First-principles data

- orthorhombic Mg3Pt3Zn2 in No. 71: HSE06 DOS within ~0.2 eV of EF 0.222 states/eV per atom
- CdSiCl6 in R-3: PET-MAD-S 1.6 (machine-learned potential) atomic volume 22.1 Å3/atom
- orthorhombic MgCdHgS3 in No. 20: SG4 incompressibility 59 GPa
- tetragonal Ti2MnPt2CuMg2 in No. 115: HSEsol calculated E_gap 0.00 eV
- Ni5Mn3 in I4/mmm: PBEsol+SOC net magnetic moment μ 1.64 μB/atom
- orthorhombic FeCoPt in No. 62, with the lattice vectors of FeCoNi: PET-OMat-S (machine-learned potential) VRH shear modulus G 165.3 GPa, aggregate Young's modulus Y (VRH) 442.5 GPa, Poisson's ratio (Hill) 0.339, aggregate compressional wave velocity VP 6.491 km s⁻¹, polycrystalline transverse sound velocity 3.206 km s⁻¹, θD from elastic constants 486.8 K
- MgIn4Sb4S in R3m: r2SCAN atomic volume 33.0 Å3/atom
- orthorhombic SrCaNb2O6 in No. 31, ε_[010] = +0.75%, uniaxial: r2SCAN length of lattice vector a 7.967 angstrom, b 5.712 angstrom, unit-cell parameter c 5.597 angstrom, crystal density 5.339 g/cm3, mean distance to the closest neighbouring atom 2.124 angstrom, minimum distance from Sr to its nearest neighbors 2.543 angstrom